DFT results

Formula	Space group	Case	Theory	Calculated band gap [eV]
cubic lead zirconate	Pm3̄m, cubic	-	LDA	2.33
strontium selenogallate	Cccm, orthorhombic	under biaxial strain of +2.4% in the (010) plane, other dimensions fixed	HSE06@PBE	2.73